Calculated properties

At the DFT-PBEsol level, a neutral H interstitial (H_i) in Re2RuPtSi2 (Pmn21, #31) (24-atom supercell) shows a density of states N(E) averaged over approximately E_F ± 0.4 eV of 0.549 states/eV per atom. According to MACE-MPA-0 (machine-learned potential), Sc2AlInO6 (Cm, #8) has an enthalpy of formation of -2.95 eV/atom. At the PBE+D3(BJ) level, a sheet of ReSTe (P63mc) (3 layers) shows a density of states N(E) averaged over approximately E_F ± 0.2 eV of 0.800 states/eV per atom. According to HSE06+D3(BJ), the (11-20) surface of BaAgAs (P63/mmc) (4.6 Å film) has a calculated E_gap of 1.33 eV. According to DFT-PBEsol, a neutral Ti-on-Sr antisite in Sr2TiMnO6 (Fm-3m) (40-atom cell) (remark: not the ground state; doubtful: the moment doesn't fit the electron count, so bands are partly filled on this k-mesh) has a net spin magnetic moment per cell of 12.45 Bohr magnetons and a highest spin magnetic moment among all atomic sites of 2.718 Bohr magnetons. At the DFT-PBE level, NaLi3Sb2Nb2O12 (R3, #146) shows an elastic stiffness c44 of 103.6 GPa and a Γ-point frequency of the computational cell's topmost phonon branch of 827.6 cm⁻¹. At the DFT-PBEsol level, Bi2Se2S (Pnma, #62) shows a volumetric mass density of 7.562 g/cm3, a mean nearest-neighbor separation of 2.751 Å, an a of 11.66 Å, a lattice parameter b of 4.058 Å, a cell length c of 11.28 Å and a Se–neighbour distance averaged over the 3 closest atoms of 2.930 Å. According to PBE+rVV10L, CoRu7Ge4Si4 (P1) (close pair) has a net spin magnetic moment per cell of 2 Bohr magnetons and a highest spin magnetic moment among all atomic sites of 0.816 Bohr magnetons. According to DFT-PBEsol, CuZnO2(110) surface (Pmma, #51) (5.9 Å thick film) has an E_surf of 0.36 J m-2. At the DFT-PBEsol level, Bi substituting for Sb in Ga3PAsSb (P3m1) (1 in 4) shows an a of 4.068 Å, a cell length c of 10.00 Å, an average distance from the impurity site to the 4 nearest atoms of 2.637 Å and a per-atom volume change ΔV/V_0 of 0.876 %. According to DFT (r2SCAN), Zn4SnSiO8 (F-43m, #216) has an enthalpy of formation of -1.86 eV/atom. At the DFT-PBEsol level, YHf2B6 (R-3m, #166) shows an enthalpy of formation of -0.91 eV/atom.